Calculated properties

- elemental iron, (001)-oriented film, approximately 14 Å thick: GGA-PBE (remark: doubtful) total magnetic moment per atom 1.21 μ_B/atom
- InGaAlP3 [P3m1], (11-20) surface, 5.9 Å film: GGA-PBEsol surface energy per unit area 0.85 J m⁻²
- beta-caesium chloride(001) surface, t_film = 10.4 Å: HSE06@PBE E_vac − E_VBM 6.81 eV [experimental value: CsCl (Pm-3m): ionisation energy = 7.71 eV (photoelectric threshold)]
- AlGa5As6 [C222]: GGA-PBE formation energy from the elements -0.37 eV atom⁻¹
- ordered CdSe0.8Te0.1S0.1 [C222]: PET-MAD-S 1.6+D3(BJ) (machine-learned potential) formation energy from the elements -0.73 eV atom⁻¹
- Al4CuRu [P4/mmm], neutral B at an interstitial site (B_i), periodic cell with 24 atoms: TPSS density of states N(E) averaged over approximately EF ± 0.4 eV 0.348 states/eV per atom
- zinc-blende GaP [F-43m], neutral Ga vacancy, 32-atom cell: r²SCAN mean outward relaxation of the nearest neighbours around the defect -0.069 Å, maximum displacement of a host atom from its unrelaxed position 0.069 Å
- NiAs-type chromium monoantimonide(10-10) surface, t_film = 10.4 Å: DFT-LDA electron work function 4.95 eV